Simulation summary

1. bare Ru(0001) versus methylated amorphous SiO2 (a model of SiOCH), with 2.8 Si-CH3 and 1.4 OH per nm², initial uptake of bis(ethylcyclopentadienyl)ruthenium after the inhibitor thiophene (100 Pa; a layer with a one-molecule gap in each cell wherever it stays), precursor at 10 Pa: transition-state theory on optB88-vdW//r2SCAN+rVV10 (no better than guessing on published processes) (remark: r2SCAN+rVV10 missed its lab check on sticking probabilities; first steps on ideal surfaces, not a film's selectivity; one patch of a glass that a learned potential made; the slab may have a lower form; this approach missed its lab check on selectivity; uptake on Ru(0001) may be too high; uptake on SiOCH may be too high) log10 of the ratio of the uptake rate on Ru(0001) to that on SiOCH at 250 °C 14.2, log10 of the ratio of the uptake rate on Ru(0001) to that on SiOCH at 350 °C 11.2